With ωB97M-V/C-PCM//B3LYP-D4, we obtain for Si–Si cleavage through H3PO4-assisted water attack on SiH2F-SiH3 (a molecular model of silicon) in aqueous solution (extra explicit waters: 3, etchant: 1 M, mechanism: associative) (remark: this method missed its lab check; in ωB97M-V/SMD it lies below a neighboring minimum, so is no barrier from that side) a relative free energy of TS3 (2 H transfers, 25 °C, isolated reactants = 0) of 96.9 kJ mol⁻¹.

With LAK on r2SCAN geometries, we obtain for an O atom (bonded to 2 In, 1 Ga and 1 Zn; 3.51 Å from the defect) at interstitial H (charge +1; as a hydroxyl; nearest metals Ga at 2.4 Å, Ga at 2.5 Å, Ga at 2.6 Å, In at 2.8 Å and Zn at 2.8 Å) in a-In–Ga–Zn–O with cation ratio In:Ga:Zn = 2:3:1 (remark: such values missed their lab check; a learned potential made the glass) a ¹⁷O quadrupole coupling constant (C_Q) of 5.32 MHz.

With HSE06, we obtain for the F_O–La_Zr complex in monoclinic zirconium oxide [P21/c, no. 14] (charge +1, spin 1/2, on the O site with 3 Zr at a mean 2.09 Å, about C1 symmetry, nucleus: La with 6 O at 2.29 to 2.44 Å and 1 F at 2.32 Å, part of the defect, 2.36 Å from the atom with the most spin) (remark: a lower, rearranged state exists; the isotropic part lacks core polarization) a ¹³⁹La isotropic hyperfine coupling constant of 117 MHz and a b(¹³⁹La) (A∥ = a_iso + 2b) of 38.8 MHz.

With r2SCAN with HSE06 band edges, we obtain for the Bi_C defect in tetraboron carbide [Cm, no. 8] (site 2a, first coordination shell 6 × B, average site–B distance 1.74 Å) (remark: such peaks were too low in GaN; this method missed its lab check on levels) a free-to-bound emission peak (radiative hole capture, initial q = -1) of 2.22 eV.

With optB88-vdW//rev-vdW-DF2, we obtain for the elementary step Al(C2H5)3* → Al(C2H5)2* + C2H5* on NiAl(110) (Al/Ni termination) precovered with 0.6 N,N'-diisopropylacetamidinate per nm² (1.64 nm² cell, iPr-amd: N,N'-diisopropylacetamidinate) (remark: the same calculation in rev-vdW-DF2 missed its lab check on clean surfaces' barriers; the clean surface's cell may differ in width) a transition-state energy relative to that on the clean surface, both referenced to the gas phase of -0.09 eV.

With ωB97M-V/C-PCM//B3LYP-D4, we obtain for the Si-O bond hydrolysis of SiF3-OH with H3PO4 assistance in aqueous medium (extra explicit waters: 3, etchant: 1 M, mechanism: associative) (remark: this method missed its lab check; in ωB97M-V/SMD it lies below a neighboring minimum, so is no barrier from that side; a structure keeps a stray imaginary mode) a free energy of the H-transfer transition state TS3 relative to the isolated reactants at 25 °C of 20.3 kJ mol⁻¹.

With r2SCAN+rVV10//rev-vdW-DF2, we obtain for Rh–(cyclic C(CHCH3)CHCHCHCH) fragment on the Rh(100) surface (remark: the same calculation in rev-vdW-DF2 missed its lab check; an adsorbate's ring lies on the surface, and has nearly left its metal) a formation energy with Rh(s), CH4(g) and H2(g) as reference states of 5.75 eV.

With PBEsol on rescaled r2SCAN geometries, we obtain for S trapped at a vacancy in Al [Fm-3m] (S next to 9 Al, including the vacancy's formation, S taken from S2 gas) (remark: not checked against measurements) a solution energy without ZPE correction of -0.37 eV and an E_sol incl. r2SCAN ZPE of -0.36 eV.

Calculations on the reaction Ti(CH3)2Cp2(g) + Si2H6(g) → TiSi2(s) + 2 CpH(g) + 1/2 C2H4(g) + 2 H2(g) + CH4(g) with rev-vdW-DF2 (remark: this method missed its lab check, putting depositions too far uphill) yield an electronic energy of reaction of -0.47 eV, a thermodynamic driving force as ΔG of reaction at 200 °C, each gas at 1 bar of -2.60 eV, a thermodynamic driving force as ΔG of reaction at 300 °C, each gas at 1 bar of -3.03 eV and a thermodynamic driving force as ΔG of reaction at 400 °C, each gas at 1 bar of -3.46 eV.

With TASK, we obtain for interstitial O near the interface of Al2O3 on cation-terminated In0.5Ga0.5As(001) (9.0 Å into the In0.5Ga0.5As from interface 2, the lower cation-terminated (001) face of In0.5Ga0.5As against Al2O3, bonded to 1 As + 1 Ga at charge 0, bonded to 2 Ga + 2 In at charge -2) (remark: one site in one model; one charge is only metastable; its depth differs with its charge; the same calculation in HSE06 missed its lab check) a thermodynamic charge-state transition energy (0/-2) from the valence band top of In0.5Ga0.5As of 1.01 eV.

Calculations on a neutral Bi atom on Sb's site in clean InSb (110) facet (1.80 nm² simulation cell) with HSE06-D3(BJ)//r2SCAN+rVV10 (remark: r2SCAN+rVV10 missed its lab check) yield a segregation energy from the sixth atomic layer to the top atomic layer, negative if favourable of -0.27 eV, a 6th-to-2nd-layer segregation energy, negative when segregation is favoured of -0.01 eV, a segregation energy from the sixth atomic layer to the third atomic layer, negative if favourable of -0.02 eV and an E_seg(6→4), negative = favourable of 0.00 eV.

With r2SCAN, we obtain for an O atom (neighbours Zn at 1.95 Å (which has 4 O), Zn at 1.96 Å (3 O), Zn at 2.00 Å (3 O), Zn at 2.02 Å (4 O); 2.86 Å from the defect) at an O vacancy holding one H (charge 0; as H on metal; the missing O was bonded to 5 Zn; nearest metals Zn at 2.0 Å, Zn at 2.2 Å, Zn at 2.2 Å, Zn at 2.4 Å and Zn at 2.5 Å) in amorphous Ga-Zn oxide (Ga:Zn = 1:5) (remark: not checked against measurements; a learned potential made the glass; it may ionize in a larger cell; this form is never the stable one in HSE06) a Fermi contact coupling A_iso of ¹⁷O of -81.0 MHz, a smallest-magnitude principal component of the oxygen-17 hyperfine interaction of -76.0 MHz, a ¹⁷O hyperfine tensor eigenvalue of second-largest magnitude of -76.0 MHz and a principal ¹⁷O hyperfine coupling constant of largest magnitude of -92.0 MHz.

Calculations on diamond (Fd-3m) with Sn on 3.12% of the C sites (5.5×10²¹ cm⁻³) (periodic array of neutral dopants, at the undoped r2SCAN lattice, no spin-orbit coupling) with TASK on r2SCAN geometries (remark: not checked against measurements) yield a change in VBM energy due to doping, with the host atom cores as reference of 0.795 eV, a Bloch spectral weight of the VB edge of 64 %, a Sn character at the top of the valence band of 16 %, a ΔEC on doping (host-core aligned) of 0.035 eV, a CBM spectral weight of 81 % and a fraction of the conduction band edge state on tin of 6.8 %.

With r2SCAN, we obtain for an extra Sc atom in organosilicate glass (SiCOH) with one methyl group to each Si (charge 0, mean over cells' lowest sites) (remark: this method missed its lab check; the glass is a bond-switching model) a distance between Sc and the closest atom of 1.98 Å.

With rev-vdW-DF2//r2SCAN+rVV10, we obtain for the ligand transfer F* + SiCl3(CH3) → Cl* + SiFCl2(CH3), which hands Cl to a top Al atom (originally bonded to 2 O and 2 F) on F-terminated α-Al2O3(0001) (10.2 F/nm²) (in-plane supercell area: 1.37 nm2) (remark: not checked against measurements; the starting site has a lower form) an energy of the most stable bound state found, relative to the separated reactants of -0.84 eV and a reaction energy from the most strongly bound state found to the separated products of 0.58 eV.

With PBEsol on r2SCAN geometries, we obtain for Na on Ti's site in TiTaN2 [I41/amd] (an ordered alloy) (remark: not checked against measurements) a dissolution energy of Na with elemental bulk Na and Ti as reference states of 2.21 eV.